Computed values

| Formula | Symmetry | Case | Method | Result |
|---|---|---|---|---|
| Al2Ga2As2O9 | #55 | - | DFT (r2SCAN) | quadrupole coupling size (Al) 4.48 MHz; highest NQR line (Al) 1.29 MHz; field gradient Vzz (As) -26.3 ×10²¹ V/m²; field gradient's asymmetry (As) 0.01; quadrupole coupling size (As) 198 MHz; highest NQR line (As) 98.8 MHz |
| SbPOF8 | #14 | Sb-121 Moessbauer spectrometry | r²SCAN+rVV10 | isomer shift against InSb (Sb) 9.92 mm/s; quadrupole coupling (Sb) -5.28 mm/s; field gradient Vzz (Sb) 12.1 ×10²¹ V/m²; field gradient's asymmetry (Sb) 0.24 |
| MnMgLaSi2 | #119 | - | DFT (r2SCAN) | electrons per atom (filled shells, Si 3p) 3.4; band centre from the Fermi level (filled shells, Si 3p) -2.96 eV |
| CeAgNSe | P4/nmm | - | DFT (r2SCAN) | volume 18.9 Å³ per atom |
| AlMn2Sc | #99 | - | DFT (r2SCAN) | formation energy -0.23 eV per atom |
| RuLaGeF | #129 | - | DFT (r2SCAN) | colour CIELAB (L*) 70; colour CIELAB (a*) 1; colour CIELAB (b*) 8; colour CIELAB (C*) 8 |
| In3AuCa6 | #11 | - | DFT (r2SCAN) | volume 29.2 Å³ per atom |
| Sr3Ir2O7 | I4/mmm | - | DFT (r2SCAN) | nearest neighbours (Ir–O) 1.96 Å; nearest neighbours (Sr–O) 2.43 Å |
| Cu3P2O8 | #146 | - | r²SCAN shifted to the HSE06 gap | onset of direct absorption at 1 per μm 3.53 eV; calculated onset above band gap 0.07 eV; onset of direct absorption at 10 per μm 3.68 eV; direct absorption at 589 nm 0.00 per μm; efficiency of an ideal solar cell 0.5 μm thick by direct absorption 1.1 % |
| CaYAgS3 | C2/m | - | DFT (r2SCAN) | energy above hull 45 meV/atom; cohesive energy 4.81 eV/atom; density 4.17 g/cm³ |
| Al3CuLa4O12 | #229 | - | DFT (r2SCAN) | mean electron effective mass 8.50 electron masses |
| AuPdCa2P2 | #187 | - | DFT (r2SCAN) | mean Bader basin volume (Ca) 13.5 Å³; mean Bader basin volume (Pd) 22.7 Å³; mean Bader basin volume (Au) 25.4 Å³; mean Bader basin volume (P) 23.6 Å³ |
| Ta3TiCa3N8 | #166 | - | DFT (r2SCAN) | plasma frequency 3.08 eV; rms Fermi velocity 5.44 ×10⁵ m/s; resistivity times mean free path 28.3 ×10⁻¹⁶ Ω m²; lowest plasma frequency 2.85 eV; highest plasma frequency 3.19 eV; resistivity times mean free path along best axis 27.1 ×10⁻¹⁶ Ω m² |
| EuSrH2Cl2 | #99 | - | hybrid DFT (HSE06) | calculated band gap 2.66 eV |
| SrBaP2O7 | #62 | - | DFT (r2SCAN) | quadrupole coupling size (Sr) 35.1 MHz; highest NQR line (Sr) 5.85 MHz |
| Sr3NF3 | #221 | - | DFT (r2SCAN) | nearest neighbours (Sr–F) 2.57 Å; nearest neighbours (Sr–N) 2.57 Å |
| Rb3Bi2UTe6 | C2/m | - | r²SCAN+rVV10 | electron mass (along a) 0.40 m_e; electron mass (along b) 0.41 m_e; electron mass (normal to the ab plane) 17 m_e |
| Mg2BaCs3H9 | #164 | - | r²SCAN shifted to the HSE06 gap | refractive index at long wavelengths 1.86; electronic permittivity 3.47; refractive index at 589 nm 1.92; birefringence at long wavelengths 0.000; birefringence at 589 nm 0.002; Abbe number 20 |
| PrLaH2Cl4 | #187 | - | r²SCAN+rVV10 shifted to the HSE06 gap | refractive index at long wavelengths 1.93; electronic permittivity 3.74; refractive index at 589 nm 1.98; birefringence at long wavelengths 0.139; birefringence at 589 nm 0.155; Abbe number 31 |
| In6AgCa | #123 | - | DFT (r2SCAN) | interband ε2 (3 eV) 11; interband ε2 (5 eV) 2.6 |
| K2Rh3S4 | Fmmm | - | DFT (r2SCAN) | mean Bader basin volume (K) 21.4 Å³; mean Bader basin volume (Rh) 18.7 Å³; mean Bader basin volume (S) 26.0 Å³ |
| RhNiLaGe2 | #129 | - | DFT (r2SCAN) | states at the Fermi level per eV per atom of its element (La 5d) 0.50; states at the Fermi level per eV per atom of its element (La 4f) 0.054; states at the Fermi level per eV per atom of its element (Ni 3d) 0.39; states at the Fermi level per eV per atom of its element (Rh 4d) 0.30; states at the Fermi level per eV per atom of its element (Ge 4s) 0.032; states at the Fermi level per eV per atom of its element (Ge 4p) 0.24 |
| Sc2YK3S6 | #12 | - | hybrid DFT (HSE06) | calculated least direct gap 3.49 eV; calculated band gap with spin-orbit coupling 2.95 eV |
| Pt6NbMg | #123 | - | DFT (r2SCAN) | colour CIELAB (L*) 82; colour CIELAB (a*) -3; colour CIELAB (b*) -4; colour CIELAB (C*) 5 |